the third transition state in the aqueous cleavage of the Ta-O bond of TaO(OH)2-OTaO(OH)2 (a cluster model of Ta2O5) by two HF, 3 further explicit waters, etchant at 1 mol/L, its parts already together, a path on which the metal first binds the new group; at this point: 2 H transfers
functional: B3LYP-D4/C-PCM
magnitude of the imaginary frequency: 714 cm-1

first transition state in the aqueous cleavage of the Si-Si bond of SiF-Si at a corner of a ten-atom cage cut from silicon and capped with H, as on a (111) face (a cluster model of silicon) by water (helped by NH3), 3 further explicit waters, etchant at 1 mol/L, associative path; at this point: Si-O forms and H transfer
functional: B3LYP-D4/C-PCM
Si-Si distance (bond to the leaving group): 2.464 Å
magnitude of the imaginary frequency: 374 cm-1
Si-O distance (forming bond): 1.964 Å
angle between the forming bond and the bond to the leaving group: 168 degrees

RuSi in Pm-3m, in shear on (123) along [11-1], other stresses relaxed
functional: DFT (r2SCAN)
remark: this method missed its lab check; in r2SCAN an instability sets in before the peak
ideal shear strength (first peak of the true stress): 19.5 GPa
ratio of the ideal strength to the shear modulus: 0.152

amorphous In-Zn-O with In:Zn = 5:1, O atom (neighbours In at 2.14 Å (which has 6 O), In at 2.21 Å (5 O), In at 2.27 Å (5 O), In at 2.36 Å (5 O); 1.92 Å from the defect) at an O vacancy (charge +2; the missing O was bonded to 2 In and 1 Zn; nearest metals In at 1.9 Å, Zn at 2.0 Å, In at 2.2 Å, In at 3.0 Å and In at 3.2 Å), spectral broadening 1 eV, measured ZnO peak used as the energy calibration standard
functional: LAK with a full core hole on r2SCAN geometries
remark: such values missed their lab check; a learned potential made the glass; the structure isn't a minimum in HSE06
onset of the O K-edge absorption (where the cross-section reaches 0.25 Mb): 531.44 eV
centroid of the O K-edge absorption (over 528 to 548 eV): 537.85 eV
peak energy of the O K-edge absorption (1st of 2 peaks): 533.1 eV
peak energy of the O K-edge absorption (2nd of 2 peaks): 539.0 eV

Sn–O cleavage reaction SnF3–OSi(OH)3 + H2O2 in water (tin silicate cluster model, O–O bond unbroken), microsolvated by 3 extra waters, 1 mol/L etchant, metal binds the entering ligand first
functional: r2SCAN-D4/SMD//B3LYP-D4
remark: this method missed its lab check; includes the metal's uptake of water; the metal may hold too few waters; forms with a further bridge, which can be much lower, were left out
Gibbs energy of the product complex relative to the separated reactants (25 °C): -109.5 kJ/mol

Ge in Fd-3m, no. 227, Ti_Ge at the perfect screw dislocation, Burgers vector 1/2⟨110⟩, line along ⟨110⟩, core structure: glide set, reconstructed with a double period, one defect per 16.1 Å of line
functional: DFT (r2SCAN)
remark: this method missed its lab check in Si; the clean core has a lower form, which was corrected for
binding energy to the dislocation (positive if they attract, Fermi level 0.05 eV above the valence band): 1.10 eV
binding energy to the dislocation (positive if they attract, Fermi level 0.15 eV above the valence band): 1.13 eV

sublimation 1/2 Mg2(hmds)2(C4H9)2(s) → MgC10H27NSi2(g) (C4H9 has SMILES [CH2-]CCC), 2 formula units per primitive cell of the C2/c molecular crystal
functional: PBE0-D4//rev-vdW-DF2
remark: the same calculation in rev-vdW-DF2 missed its lab check on differences between like compounds
static sublimation energy (no vibrations): 168.8 kJ/mol
sublimation enthalpy at 298 K (estimated as the static energy minus 2RT): 163.8 kJ/mol

the first transition state in the aqueous cleavage of the Si-O bond of Si-OH at a corner of the cube Si8O12, whose other corners bear H (a cluster model of SiO2) by acid hydrolysis with H3O⁺, 3 further explicit waters, etchant at 1 mol/L, associative path; at this point: Si-O forms and 2 H transfers
functional: B3LYP-D4/C-PCM
Si-O distance (bond to the leaving group): 1.679 Å
magnitude of the imaginary frequency: 119 cm-1
Si-O distance (forming bond): 2.302 Å
angle between the forming bond and the bond to the leaving group: 77 degrees